First-principles data

the reaction CH3N* → CH2N* + H* on Si/Ti-terminated Ti5Si3(0001) / rev-vdW-DF2 (remark: this method missed its lab check; the program warned about an electronic state) / energy barrier for the surface reaction from the adsorbed initial state: 0.80 eV
MoSi2 [I4/mmm], Mo on Si's site paired with one Si vacancy / RPBE (remark: the same calculation in r2SCAN missed its lab check on diffusion in compounds; a lower path may exist; uses lower magnetic states in which it wasn't relaxed; may not be converged with the cell's size) / Q∥c (formation plus migration), stoichiometric crystal at 300 °C: 8.07 eV
interstitial O at the Σ5 (210)[001] symmetric tilt grain boundary in rock-salt TiN, preferred interstitial site, areal solute density 1/0.80 nm⁻² / DFT-r2SCAN (remark: not checked against measurements) / interstitial segregation energy with respect to bulk TiN (negative if segregation is exothermic): -5.43 eV
a-GaZnO (Ga:Zn = 1:5), Zn atom (bonded to 4 O at 1.94 to 2.11 Å), pristine, quenched model 6 / r2SCAN with semicore states (remark: such values missed their lab check; a learned potential made the glass) / C_Q(⁶⁷Zn): -18.7 MHz
clean silicon (100) surface with p(2×2) dimer buckling, band of the bend of CH bonded to two C and Hf (the 2nd highest in wavenumber of 6 such; one mode per cell) at the reacting site after the step HfCp(NMe2)3 → Hf(C5H5)(NMe2)2* + NMe2*, simulation cell of 1.2 nm² / rev-vdW-DF2 (remark: not checked against measurements; the product may have lower forms) / IR intensity per cell with the field normal to the surface: 0.0 km/mol
a-In–Ga–Zn–O with cation ratio In:Ga:Zn = 1:4:1, Ga atom (bonded to 4 O at 1.80 to 1.86 Å), pristine, quenched model 6 / r2SCAN with semicore states (remark: such values missed their lab check; a learned potential made the glass) / ⁷¹Ga quadrupolar coupling constant C_Q: -19.6 MHz
titanium disilicide [Fddd], freestanding [100]-oriented nanowire, 2.03 nm in diameter,, bulk lattice parameters ordered a < b < c, periodic unit Ti₃₇Si₇₄ with 111 atoms / DFT-r2SCAN (remark: this method missed its lab check on elements' work functions) / work function: 4.16 eV
WCl₅ adsorbed on the I-precovered (5.6 nm⁻²), Si-terminated (112) surface of tetragonal WSi₂, A = 1.24 nm² / optB88-vdW//rev-vdW-DF2 (remark: the same calculation in rev-vdW-DF2 missed its lab check on clean surfaces; the surface itself rearranges; the layer rearranges into a higher form than its reference, and a lower one may exist; the layer has a lower arrangement that the search missed; may include a further rebuilding of the surface; it binds differently on the clean surface) / adsorption energy penalty vs. the clean surface (positive = weaker binding): 2.20 eV
bilayer of GaSe-type GaInS2 (S-In-Ga-S from the bottom) on GaSe in AbbA AbbA stacking, stacking sequence read from the bottom up, capital letters denote anions, lattice-matched by strain / rev-vdW-DF2 (remark: not checked against measurements) / electrostatic potential of the top vacuum region relative to the bottom one: 239.1 mV
cubic yttrium sesquioxide, N–vacancy complex (N_O–V_O), in the most stable geometry along its diffusion pathway / DFT-HSE06 (remark: a rival form or path lies close; not checked against measurements) / lowest principal value of the elastic dipole tensor for q = -1, EF = E_VBM (positive = expansive): 3.1 eV / second-largest principal value of the elastic dipole tensor Pij at q = -1 with the Fermi level at the valence band edge (positive sign for expansion): 4.5 eV / highest elastic dipole principal value for the defect with charge -1, Fermi level at the top of the valence band (expansion positive): 7.3 eV
Bi4 on S-deficient monolayer MoS₂ (freestanding, one S vacancy per 16 top S sites), unreacted adsorbed state / HSE06+D3(BJ)//r2SCAN+rVV10 (remark: the same calculation in r2SCAN+rVV10 missed its lab check; only one of the forms has an atom in the vacancy) / E_upright/heaped − E_flat: -2.83 eV
the reaction Si2H6* + I* → SiH3SiH2* + HI* on Si-terminated HfSi(210) (axes b < c < a) / rev-vdW-DF2 (remark: the barrier may be too low, as DFT didn't follow the whole path; the barrier may be far too high, as the path may not begin at the reactant's lowest pose) / zero-point energy correction to the forward activation energy: -0.12 eV